Computed values

1. the reaction HfI* + H* → Hf* + HI* on Si-terminated HfSi(210) (axes b < c < a): harmonic transition-state theory on r²SCAN+rVV10//rev-vdW-DF2 (remark: the same calculation in rev-vdW-DF2 missed its lab check on barriers; only an estimate, as no saddle converged) log10 of the forward rate constant in s⁻¹ (200 °C, per site at unit coverages) -17.3, log10 of the forward rate constant in s⁻¹ (300 °C, per site at unit coverages) -11.9, log10 of the forward rate constant in s⁻¹ (400 °C, per site at unit coverages) -8.1, log10 of the backward rate constant in s⁻¹ (300 °C, per site at unit coverages) 9.8
2. gas-phase dissociative ionization e⁻ + SiF(NMe2)2 → Si(NMe2)2 + F⁺ + 2 e⁻: ωB97M-V//ωB97X-D3(BJ) (remark: not checked against measurements) thermochemical threshold energy at 0 K 21.96 eV